When HI adsorbed on Ru(0001) precovered with 2.0 CH2CHCHCH2 per nm² (1.02 nm² cell) is calculated with r2SCAN+rVV10//rev-vdW-DF2 (remark: the same calculation in rev-vdW-DF2 missed its lab check on clean surfaces; an adsorbed state may be short-lived), the coverage-induced change in adsorption energy from the clean surface (positive if weaker) is 0.08 eV.
We ran optB88-vdW//rev-vdW-DF2 on CO2 on the (211) surface of rhodium precovered with 7.5 oxygen atoms per nm² (1.07 nm² surface supercell) (remark: the same calculation in rev-vdW-DF2 missed its lab check on clean surfaces; it binds differently on the clean surface) and found that its coverage-induced change in adsorption energy from the clean surface (positive if weaker) is 0.29 eV.
When RuF5 adsorbed on Al-terminated RuAl(100) precovered with 5.6 CH3 per nm² (1.07 nm² cell) is calculated with optB88-vdW//rev-vdW-DF2 (remark: the same calculation in rev-vdW-DF2 missed its lab check on clean surfaces; the layer rearranges into a higher form than its reference, and a lower one may exist; it may split as it lands), the coverage-induced change in adsorption energy from the clean surface (positive if weaker) is 1.56 eV.
We ran rev-vdW-DF2 on HCHO coadsorbed with EtCp on Mo(110) (EtCp preadsorbed at 2.3 nm⁻²) (1.75 nm² surface supercell) (remark: this method missed its lab check on clean surfaces; the clean surface's cell may differ in width) and found that its coverage-induced change in adsorption energy from the clean surface (positive if weaker) is 0.04 eV.
When MoCl5 adsorbed on the Si-terminated (110) face of Mo3Si after preadsorption of 3.0 N(CH3)2 species per nm² (1.35 nm² surface supercell) is calculated with rev-vdW-DF2 (remark: this method missed its lab check on clean surfaces; the layer rearranges into a higher form than its reference, and a lower one may exist; it may split as it lands), the coverage-induced change in adsorption energy from the clean surface (positive if weaker) is 0.58 eV.